Simulation summary

Task: estimate the harmonic transition-state theory on RPBE//rev-vdW-DF2 result for SiN(C(CH3)(NCH3))(CH3)* → Me-amd* + Si* on Ru(10-11) (Me-amd: N,N'-dimethylacetamidinate).
Answer: log10(k_f/s⁻¹) at 200 °C 9.3, log10(k_f/s⁻¹) at 300 °C 10.1, log10(k_f/s⁻¹) at 400 °C 10.7 and log10 k_b (s⁻¹ per site, unit coverages) at 300 °C 6.5

Q: What does RPBE//r2SCAN+rVV10 give for the reaction Mg (adatom) + In (top layer) → Mg (top layer) + In (adatom) (an adatom's exchange into the top layer) on clean InAs (110) facet (1.57 nm² cell) (remark: not checked against measurements)?
A: The reaction barrier is 0.88 eV and the reverse barrier is 1.39 eV.

Task: estimate the HSE06 ΔSCF on r2SCAN+rVV10 geometries result for a C atom (in C7H6O; bonded to H, O and C, and to Si of the surface) of reacted benzaldehyde (inserted into a surface Si-Si bond) on Si(100)-(2×1), with one Cl on each dimer atom (coverage 0.85 per nm²) (remark: its lab check passed, but had no case like this; other products may be lower).
Answer: C 1s binding energy (referenced to the vacuum level of the adsorbate-free surface, calibrated to one measured line) 291.10 eV

Q: What does r2SCAN give for an O atom (bonded to 2 Ga and 1 Zn; 2.84 Å from the defect) at an O vacancy holding one H (charge +1; as H on metal; the missing O was bonded to 3 In and 1 Ga; nearest metals Ga at 1.9 Å, In at 2.3 Å, In at 2.4 Å, In at 2.5 Å and In at 3.0 Å) in amorphous InGaZnO4 of low density (5.53 g/cm³) (remark: not checked against measurements; a learned potential made the glass; without the cell's charged background, about 0.2 eV higher per unit of positive charge; with the core hole its sign may differ)?
A: The initial-state O 1s core-level shift (CLS) from the mean O binding energy in the defect-free film is 0.32 eV and the O 1s binding energy shift in the initial-state approximation, relative to the same atom without the defect is 0.16 eV.

Q: What does optB88-vdW//rev-vdW-DF2 give for SiH2Cl(ads) on HfSi(210) (Si-term., b < c < a) (remark: the same calculation in rev-vdW-DF2 missed its lab check)?
A: The formation energy relative to SiH4(g), HCl(g) and H2(g) is -2.07 eV.

Task: estimate the ωB97M-V//ωB97X-D3(BJ) result for gaseous InH2Me (name: dihydrido(methyl)indium) (remark: not checked against measurements).
Answer: IP_vert 9.82 eV, adiabatic IE 8.72 eV, vertical electron affinity EA_v 0.02 eV, adiabatic electron affinity (AEA) 0.38 eV and VDE of the anion 1.03 eV

Q: What does HSE06 (partly with r2SCAN force constants) + T-matrix and Boltzmann transport give for a Mo substitutional on Al in aluminum arsenide (AlAs) (charge +1, 2 unpaired electrons, no free-carrier scattering) (remark: the same calculation in r2SCAN missed its lab check on dopants that give free carriers; the defect's scattering is probably a little low; leaves out scattering by the defect's spin or reorientation)?
A: The defect concentration n_d that lowers κ_L by 10% at 300 K is 3.9e+18 per cm³ and the defect concentration n_d that lowers κ_L by 50% at 300 K is 5.6e+19 per cm³.

Q: What does r2SCAN ΔSCF on r2SCAN+rVV10 geometries give for a C atom (in CH3Ga; bonded to 3 H and Ga) of reacted GaMe3 (split into CH3Ga (on Ni and Si) and 2 × CH3 (on Si)) on bare Pnma-NiSi(010) (shortest cell edge along b) (coverage 0.89 per nm²) (remark: not checked against measurements; the thin slab distorts; the surface is metastable, as it has a lower form; other products may be lower)?
A: The shift in carbon 1s binding energy from that of carbon bonded to 3 H and Ga in trimethylgallium vapour, on adding the work function of the surface without the adsorbate is -1.36 eV, the initial-state part of the C 1s shift (relative to C bonded to 3 H and Ga in gaseous GaMe3, after adding the adsorbate-free surface's work function) is 0.86 eV and the final-state (screening) part of the C 1s shift (relative to C bonded to 3 H and Ga in gaseous GaMe3, after adding the adsorbate-free surface's work function) is -2.22 eV.

Task: estimate the RPBE//r2SCAN+rVV10 result for the reaction H2(g) + Cl* → H* + HCl(g) (exchange with a surface group; the two bonds swap partners) at a surface Ge atom next to Si on (2×1) phase of Cl-covered Si(001) (2.36 nm² cell) (remark: not checked against measurements; other bonds change too).
Answer: reaction energy from separated reactants to separated products 0.31 eV, E_rxn with the gaseous product still adsorbed, relative to the separated reactants 0.35 eV and energy required to desorb the gaseous product -0.04 eV

Q: What does ωB97M-V//ωB97X-D3(BJ) give for I loss from GeBrI2⁺ to give GeBrI⁺ in the gas phase (remark: not checked against measurements)?
A: The fragmentation energy at 0 K is 2.34 eV.

Task: estimate the HSE06 result for Ru in an interstitial position in fluorite calcium fluoride (remark: a lower state may be missing; this method missed its lab check on levels).
Answer: E_ZPL (electron capture, initial charge +2) 5.25 eV, relaxation energy E_rel (electron capture, initial charge +2) 2.34 eV, average phonon energy for electron capture in charge state +2 54 meV, lower-bound estimate of the Huang–Rhys parameter S for electron trapping in charge state +2 43.0, classical barrier for nonradiative electron capture in the +2 charge state 0.90 eV and PL peak position for radiative electron capture by the +2 charge state 2.91 eV

Q: What does HSE06 on r2SCAN+rVV10 geometries give for Gd-for-Hf substitution at the (100)-plane 180° ferroelectric domain wall in o-phase (Pca2_1) HfO2 (with the tetragonal pattern reversed and the polar layers in register, charge -1, defect at (0, 0, 0) of the non-polar parent's cell, one defect per 51 Å² of wall, wall moving with oxygen crossing the cation plane) (remark: not checked against measurements; uncorrected for its images' field, which can attract the wall)?
A: The energy barrier for the domain wall to step through the defect in the easier direction is 0.038 eV, the domain-wall step barrier through the defect, harder direction is 0.268 eV, the overall activation energy for the domain wall to cross the defect, easier direction is 0.349 eV and the E_a for domain-wall motion past the defect (overall, hard direction) is 0.350 eV.

Task: estimate the RPBE//rev-vdW-DF2 result for CHC* + O* -> C2* + OH* on Ir (211) (remark: not checked against measurements).
Answer: reaction energy E_rxn, non-interacting separate adsorbates 0.54 eV

Task: estimate the optB88-vdW//PBE0-D3(BJ) result for the gas-phase reaction Ta3F15 → 3 TaF5 (remark: not checked against measurements).
Answer: heat of dissociation at 298 K 182.5 kJ/mol

Task: estimate the LAK + Boltzmann transport with a constant mean free path result for GaCuHf (#194) (r2SCAN structure) (remark: the same calculation in r2SCAN missed its lab check; the lattice has imaginary phonons at 295 K in one or more functionals).
Answer: weak-field ordinary Hall coefficient at 295 K with the magnetic field along the a axis 1.05 ×10⁻¹⁰ m³/C, initial slope dρ_H/dB of the ordinary Hall resistivity at 295 K for B ∥ c (negative if electron-like) 4.38 ×10⁻¹⁰ m³/C and low-field ordinary Hall constant at 295 K, averaged over field directions (positive if hole-like) 2.16 ×10⁻¹⁰ m³/C

Q: What does scalar-relativistic MP2 give for a free pair of neutral copper and mercury atoms (lowest electronic state found, relative to the separate atoms) (remark: not checked against measurements)?
A: The pair interaction energy at an interatomic distance of 1.4 Å is 31.36 eV, the pair interaction energy at an interatomic distance of 1.5 Å is 19.81 eV, the pair interaction energy at an interatomic distance of 1.6 Å is 12.34 eV, the pair interaction energy at an interatomic distance of 1.8 Å is 4.439 eV, the pair interaction energy at an interatomic distance of 2 Å is 1.247 eV and the pair interaction energy at an interatomic distance of 2.2 Å is 0.062 eV.

Task: estimate the transition-state theory on HSE06-D3(BJ)//r2SCAN+rVV10 result for the reaction O-GaEt2* → O-GaHEt* + CH2=CH2 (β-hydride elimination; following O-H* + GaEt3 → O-GaEt2* + C2H6; the grafted Ga is bonded to one O and one OH of the surface) on hydroxylated α-cristobalite SiO2(101) with 4.9 single silanols per nm² (1.63 nm² cell) (remark: not checked against measurements).
Answer: decadic logarithm of the kinetic constant for passing over the barrier, k in s⁻¹, at 100 °C -13.3, decadic logarithm of the kinetic constant for passing over the barrier, k in s⁻¹, at 200 °C -7.7, decadic logarithm of the kinetic constant for passing over the barrier, k in s⁻¹, at 300 °C -4.0 and decadic logarithm of the kinetic constant for passing over the barrier, k in s⁻¹, at 400 °C -1.4

Task: estimate the r2SCAN+rVV10 result for the reaction hexyne → C6H10* (in which the surface's Si-N bond parts; hexyne = 3-hexyne) on a-Si3N4 slab terminated by NH2 (4.3 nm⁻²) and NH (4.3 nm⁻²) (1.16 nm² cell) (remark: one patch of a glass that a learned potential made; the reference surface relaxed to a lower form; the slab has a lower form; the surface rearranged as it relaxed).
Answer: partial charge of the reacting Si atom at the transition state from Bader analysis 3.12 e and partial charge of the reacting N atom at the transition state from Bader analysis -1.83 e

Q: What does harmonic transition-state theory on RPBE//rev-vdW-DF2 give for HCOOH(a) → COOH(a) + H(a) on the Mo(110) surface with a preadsorbed fluorine density of 7.1 atoms/nm² (1.12 nm² cell) (remark: the layer rearranges into a higher form than its reference, and a lower one may exist; the barrier may be too high, as the path starts above the reactants' lowest state)?
A: The log10(k_f/s⁻¹) at 200 °C is 10.2, the log10(k_f/s⁻¹) at 300 °C is 10.7 and the log10(k_f/s⁻¹) at 400 °C is 11.2.

Task: estimate the HSE06 ΔSCF result for an O atom (bonded to 1 Ge at 1.85 Å and 2 Al at 1.89 to 1.90 Å; 1.3 Å into the amorphous Al2O3 from the interface) in a stack of Al2O3/Ge(001) (remark: atoms' shifts narrowly missed their lab check; one small model of the interface).
Answer: ΔBE(O 1s) vs. the amorphous Al2O3 interior mean -0.29 eV

Q: What does r2SCAN give for the complex formed by H in an interstitial position and an Al monovacancy in aluminum nitride (AlN) (charge -2) (remark: such values missed their lab check)?
A: The N 1s binding energy shift relative to defect-free bulk in the initial-state approximation (single atom 1.5 Å from the defect centre) is -0.48 eV, the N 1s ΔBE (initial state, defective minus perfect crystal, 2-atom average at 2.3 Å from the defect center) is -2.45 eV, the N 1s binding energy shift relative to defect-free bulk in the initial-state approximation (single atom 2.4 Å from the defect centre) is -2.24 eV and the N 1s binding energy shift relative to defect-free bulk in the initial-state approximation (single atom 3.0 Å from the defect centre) is -0.94 eV.

Q: What does PBEsol on r2SCAN geometries give for interstitially incorporated In in amorphous Si3N4 (charge +1, Fermi level at mid-gap, mean over cells' lowest sites) (remark: not checked against measurements; a learned potential made the glass; the guest binds to a flaw of the glass in some cells; the glass settled further in some cells)?
A: The formation energy with μ_In = E(bulk In) is 1.25 eV and the incorporation energy relative to an isolated In atom is -1.47 eV.

Q: What does ωB97X-D3(BJ) give for gaseous RhOCl⁺ (doublet, cation of: chlorooxorhodium) (remark: a ground state's spin is unsure)?
A: The harmonic vibrational wavenumber (mode 1 of 3, in increasing order) is 128 cm⁻¹, the harmonic vibrational wavenumber (mode 2 of 3, in increasing order) is 465 cm⁻¹ and the harmonic vibrational wavenumber (mode 3 of 3, in increasing order) is 979 cm⁻¹.

Task: estimate the ωB97X-D3(BJ) result for the gas-phase oxidative addition Ir(acac)(cod) + SiH4 → IrH(SiH3)(acac)(cod) (acac: acetylacetonate, cod: 1,5-cyclooctadiene).
Answer: Hirshfeld (stockholder) charge of iridium in the product 0.17 e